| compound | space group | system | theory | remark | highest Γ-point phonon frequency [cm^-1] |
|---|---|---|---|---|---|
| Heusler FeCo2Ge | #225 | - | DFT (LDA) | without LO-TO splitting | 255 |
| Sc3InYN5 | #160 | - | DFT-PBEsol | without LO-TO splitting | 617 |
| Sc2Zn2Sn | #65 | - | PET-OMat-S (machine-learned potential) | without LO-TO splitting | 241 |
| Pb3Sn2SeTe4 | R-3m | - | MACE-MPA-0 (machine-learned potential) | without LO-TO splitting | 141 |
| Ti4ZnInN2 | #187 | -1% uniaxial strain along [1-100] | PET-MAD-S 1.6 (machine-learned potential) | without LO-TO splitting | 594 |
| Co3N | P6322 | +1.5% uniaxial strain along [0001], other dimensions held | DFT-PBEsol | without LO-TO splitting | 576 |
| HfTiAg | P4/nmm | - | DFT-r2SCAN | without LO-TO splitting | 281 |
| CuAsO4 | I-4 | - | DFT-PBEsol | without LO-TO splitting | 768 |
| Ga6N2P2SbAs | P1 | on the lattice of Al6N2P2SbAs | PET-MAD-S 1.6 (machine-learned potential) | without LO-TO splitting | 596 |
| V2N | Pnnm | - | DFT-PBEsol | without LO-TO splitting | 664 |
| In2GaAl2P5 | I-4m2 | +0.75% shear strain between [110] and [001] | DFT-r2SCAN | without LO-TO splitting | 443 |
| Rb3NaAuICl2 | Pm | +0.75% shear strain between [100] and [010] | PET-OMAD-S (machine-learned potential) | without LO-TO splitting | 147 |
| BaLaTe2 | #166 | +2% biaxial strain in the (0001) plane | DFT-HSE06 | without LO-TO splitting | 132 |
| Cd4HgSe5 | #82 | - | Stillinger-Weber (force field) | without LO-TO splitting | 254 |
| NaKCd2As2 | #99 | - | PET-OMAD-S (machine-learned potential) | without LO-TO splitting | 173 |
| cubic Laves phase TaCo2 | - | - | DFT-r2SCAN | without LO-TO splitting | 381 |
| luzonite-type InGa3P4 | #215 | - | PET-OMat-S+D3(BJ) (machine-learned potential) | without LO-TO splitting | 363 |
| K2Ag2ThS4 | #12 | +0.8% uniaxial strain along [100] | DFT-PBEsol | without LO-TO splitting | 282 |
| H | P63/mmc | at 2 GPa | PET-MAD-S 1.6+D3(BJ) (machine-learned potential) | without LO-TO splitting | 4493 |
| AgCuCdSiTe4 | I-4 | - | DFT-r2SCAN | without LO-TO splitting | 345 |
| Sc2GaN3 | #11 | - | DFT-r2SCAN | without LO-TO splitting | 679 |
| K2MgSnS4 | I-42m | on the lattice of K2MgGeS4 | r²SCAN+D3(BJ)-ATM | without LO-TO splitting | 397 |
| Sr4Ir4TlCdSi2 | #107 | - | DFT-r2SCAN | without LO-TO splitting | 383 |
| InYAl4 | #164 | - | DFT-PBEsol | without LO-TO splitting | 385 |
| K2NaP | #216 | - | DFT-PBEsol | without LO-TO splitting | 166 |
| Nb2S | #129 | +2% uniaxial strain along [110] | GFN1-xTB (tight binding) | doubtful: it relaxed to a cell whose proportions differ from the given one's by over 8%; without LO-TO splitting | 246 |
| CoAgTe4 | #10 | - | DFT-r2SCAN | without LO-TO splitting | 237 |
| Pb5SnSe3Te3 | P3m1 | - | GFN1-xTB (tight binding) | without LO-TO splitting | 191 |
| Ir2RhAl3 | #65 | -2% biaxial strain in the (001) plane | DFT-PBEsol | without LO-TO splitting | 363 |
| ZrTi2GeO8 | Cmmm | - | DFT-PBEsol | without LO-TO splitting | 794 |
| InAlPAs | #156 | - | DFT-PBEsol | without LO-TO splitting | 407 |
| Ba2LaNbO6 | #148 | +1.6% biaxial strain in the (0001) plane, other dimensions held | DFT-r2SCAN | without LO-TO splitting | 736 |